Computed values

With optB88-vdW//rev-vdW-DF2, we obtain for the reaction (MeCp)* + O* → cyclo[C(CH2)CHCHCHCH]* + OH* on Ru(0001) (remark: not checked against measurements) a ΔE of reaction with adsorbates at infinite separation of 0.17 eV.
Calculations on the reaction Cl* + H* → HCl(g) (recombinative desorption) at the two atoms of one dimer (Si-Cl and Si-H) on otherwise clean Si0.25Ge0.75(001) in its 2×1 reconstruction (cell cross-section 2.51 nm² parallel to the surface) with HSE06-D3(BJ)//r2SCAN+rVV10 (remark: not checked against measurements; one random arrangement of the alloy) yield a reaction energy to the separated products of 2.79 eV.
Calculations on the reaction OH* + MeSH → SMe* + H2O (MeSH = methanethiol) on amorphous SiO2 with 4.1 OH per nm² (1.45 nm² cell) with optB88-vdW//r2SCAN+rVV10 (remark: not checked against measurements; one patch of a glass that a learned potential made; the reference surface relaxed to a lower form; the slab has a lower form) yield a final-state energy with products adsorbed, relative to reactants at infinite separation of 0.20 eV, a net reaction energy with reactants and products at infinite separation of 0.66 eV and a desorption energy of the gaseous by-product of 0.46 eV.
With RPBE//rev-vdW-DF2, we obtain for the reaction Al(Me-amd)(CH3)* → Al(Me-amd)* + CH3* on Rh(111) (Me-amd: N,N'-dimethylacetamidinate) (remark: this method puts whole depositions too far uphill) a ΔE of reaction with adsorbates at infinite separation of -0.34 eV.
With optB88-vdW//rev-vdW-DF2, we obtain for the (CH3)3CNH2* + O* → CH3C(CH2)(CH3)NH2* + OH* step on the (110) surface of Mo (remark: not checked against measurements) a ΔE of reaction with adsorbates at infinite separation of 0.64 eV.
Calculations on the reaction Al(C2H5)* → Al* + C2H5* on Al/Sc-terminated Al3Sc(111) precovered with 13.8 Al per nm² (1.16 nm² of surface per periodic cell) with r2SCAN+rVV10//rev-vdW-DF2 (remark: this method puts whole depositions too far uphill) yield a ΔE of reaction with adsorbates at infinite separation of 0.37 eV.
Calculations on H atom transfer from adsorbed CH3CH(CH3)OH to the Si-terminated C54-TiSi2(111) surface, leaving CH3CH(CH3)O* with optB88-vdW//rev-vdW-DF2 (remark: not checked against measurements) yield a ΔE of reaction with adsorbates at infinite separation of -0.87 eV.
With r2SCAN+rVV10, we obtain for the reaction [C2H3O2]* + Ru(chd)(CO)3 → [C2H3O2]Ru(chd)(CO)2* + CO (Ru(chd)(CO)3 = tricarbonyl(1,3-cyclohexadiene)ruthenium) at a full inhibitor layer of acetic acid (bound by AcOH + NH2* → C2H3O2* + NH3; 4.3 per nm²), less one molecule per cell, on amorphous Si3N4 with 4.3 NH2 and 4.3 NH per nm² (1.16 nm² cell) (remark: not checked against measurements; its edge-sharing tetrahedra may be unusually reactive; one patch of a glass that a learned potential made; the slab has a lower form) a final-state energy with products adsorbed, relative to reactants at infinite separation of 0.71 eV.
Calculations on the reaction CO2* → CO* + O* on Al/Ni-terminated NiAl(110) precovered with 8.5 CO per nm² (0.94 nm² of surface per periodic cell) with optB88-vdW//rev-vdW-DF2 (remark: not checked against measurements; the surface itself rearranges) yield a ΔE of reaction with adsorbates at infinite separation of -0.47 eV.
With RPBE//rev-vdW-DF2, we obtain for the elementary step NHNH* → 2NH* on the Ni(111) surface (remark: not checked against measurements) a ΔE of reaction with adsorbates at infinite separation of -1.73 eV.
With rev-vdW-DF2, we obtain for the splitting of an adsorbed NHNH molecule into 2 NH adspecies on N/Ti-terminated TiN(100) (remark: not checked against measurements) a ΔE of reaction with adsorbates at infinite separation of 0.05 eV.
With r2SCAN+rVV10, we obtain for the reaction Si-O + NH3 → Si-NH2 + H-O of one molecule with one Si-O bond in amorphous SiOCN with 11% H (modelled as Si40O40N18C10H14) (mean over 3 typical bonds) (remark: this method missed its lab check on reaction energies; the glass is a bond-switching model; at some sites the attacked bond doesn't fully break) a reaction energy ΔE referenced to the isolated molecule and the bare glass, negative if favorable of 1.59 eV.
Calculations on the reaction O-[C3H9Si]* + MoO2Cl2 → O-MoOCl2(O[C3H9Si])* at a full inhibitor layer of (dimethylamino)trimethylsilane (bound by SiMe3(NMe2) + H* → SiC3H9* + C2H7N; 2.7 per nm²), less one molecule per cell, on amorphous Al2O3 with 7.2×10¹⁴ OH/cm² (cell footprint 1.11 nm²) with rev-vdW-DF2//r2SCAN+rVV10 (remark: not checked against measurements; one patch of a glass that a learned potential made; the slab has a lower form) yield a final-state energy with products adsorbed, relative to reactants at infinite separation of -1.10 eV.
With RPBE//rev-vdW-DF2, we obtain for SiHF3(ads) → SiHF2(ads) + F(ads) on Si-terminated PtSi(011) (axes b < a < c) (remark: not checked against measurements) a ΔE of reaction with adsorbates at infinite separation of -0.92 eV.
Calculations on the reaction Ru(tmm)(CO)3* → Ru(CO)3* + tmm* on Al-terminated RuAl(100) (tmm: trimethylenemethane) with r2SCAN+rVV10//rev-vdW-DF2 (remark: this method puts whole depositions too far uphill) yield a ΔE of reaction with adsorbates at infinite separation of -2.73 eV.